Computed values

* silver cobalt oxide AgCoO2 (R-3m), (11-20)-oriented surface, 8.5 Å film: DFT (LDA) work function φ 4.85 eV
* Al5PAs3Sb (R3m), neutral Sb-on-Al antisite defect (site 5 of 5), 70-atom cell, from the pure elements: SevenNet-0 (machine-learned potential) E_form 1.73 eV